Simulation summary

Formula, Symmetry, Theory, Enthalpy of formation [eV per atom], expt.
SmRhSn, "P-62m, hexagonal", r²SCAN, -0.94, -
Rb3Au3Sb2, R-3m, r2SCAN+rVV10, -0.51, -
Sc2CdH2, "I4/mmm, tetragonal", r²SCAN, -0.61, -
Li4CdO3, "Imm2, orthorhombic", r²SCAN, -1.71, -
MoNi4As2, "P42/mnm, tetragonal", r²SCAN, -0.12, -
GaAsSe3, "Cmc21, orthorhombic", rev-vdW-DF2, -0.28, -
Nb4O5, P42/nmc, PBEsol, -2.26, -
GeTe3, "Pmm2, orthorhombic", rev-vdW-DF2, 0.01, -
CePdSn, Pnma, r²SCAN, -0.93, -
ZnAlBS4, "I-4, tetragonal", r²SCAN, -0.89, -
Zn2Si2AsP3, "C2, monoclinic", r²SCAN, -0.37, -
In2TeS2, "I41md, tetragonal", r2SCAN+rVV10, -0.62, -
Zn3MnCr8Se16, "R3m, rhombohedral", r²SCAN, -0.88, -
epsilon-FeSi, P213, r²SCAN, -0.28, formation enthalpy = -78.9 kJ/mol (298 K)
La4Se2Br3, "P-3m1, trigonal", r2SCAN+rVV10, -2.04, -
NaDyTi2O6, "Imm2, orthorhombic", r2SCAN+U, -3.32, -